crystal & space group & method & result \\
\hline
CaEr2S4 & #62 & r2SCAN & electron effective mass for density of states calculations 0.56 m₀; Nc at 300 K 1.1e+19 cm⁻³; energy difference between the first and second conduction bands 0.27 eV; effective hole mass 0.81 m₀; valence-band density-of-states effective mass 1.3 m₀; effective valence band density of states (300 K) 3.7e+19 cm⁻³ \\
FeF6 & C2/c & r2SCAN+U+rVV10 & electron effective mass for density of states calculations 4.3 m₀; Nc at 300 K 2.2e+20 cm⁻³; energy difference from the first conduction band to the next with the same spin 0.00 eV; energy of the opposite-spin conduction band minimum above the CBM 1.15 eV; effective hole mass 40 m₀; valence-band density-of-states effective mass 21 m₀ \\
Sr2Zn7F18 & #2 & r2SCAN & electron effective mass for density of states calculations 0.49 m₀; Nc at 300 K 8.7e+18 cm⁻³; energy difference between the first and second conduction bands 2.79 eV; effective hole mass 9.4 m₀; valence-band density-of-states effective mass 17 m₀; effective valence band density of states (300 K) 1.8e+21 cm⁻³ \\
Mn4OF6 & #137 & r2SCAN+U & electron effective mass for density of states calculations 0.50 m₀; Nc at 300 K 8.8e+18 cm⁻³; energy difference from the first conduction band to the next with the same spin 1.80 eV; effective hole mass 6.8 m₀; valence-band density-of-states effective mass 8.6 m₀; effective valence band density of states (300 K) 6.3e+20 cm⁻³ \\